Pb2SeTe (space group Pmmn), (100) face, 13.3 Å thick / PBEsol / electron affinity (EA) 4.04 eV
barium nitride BaN6 (space group P21/m), (010) face, 10.8 Å thick / MS1 / electron affinity (EA) 1.00 eV
strontium iridium cobalt oxide SrIrCoO6 (space group P312), (11-20) face, 10.1 Å thick / r2SCAN (remark: doubtful) / electron affinity (EA) 5.96 eV
magnesium cadmium mercury telluride MgCd2HgTe4 (space group P3m1), (11-20) face, 4.6 Å thick / r2SCAN / electron affinity (EA) 3.25 eV
cesium mercury bismuth fluoride CsHgBiF6 (space group P312), (11-20) face, 6.2 Å thick / PBEsol / electron affinity (EA) 3.31 eV
SrPS4 (space group P-1), (110) face, 10.8 Å thick / PBEsol / electron affinity (EA) 3.84 eV
tantalum tungsten molybdenum sulfide Ta2W2MoS10 (space group Cm), ultrathin sheet, 1 layer thick / r²SCAN+D3(BJ) / electron affinity (EA) 5.66 eV
indium gallium antimonide In3Ga2Sb5 (space group I-4m2), (100) face, 9.0 Å thick / HSE06 / electron affinity (EA) 3.79 eV